| Compound | Case | Method | Remark | Percolation threshold energy for long-range hopping above the most stable site, charge state +1 [eV] |
|---|---|---|---|---|
| interstitial H in amorphous InGaZnO4 of low density (5.24 g/cm³) | 168-atom sample no. 5 | DD-PBE0 | a learned potential made the glass; the activation energy is too high, to judge by measurements | 1.37 |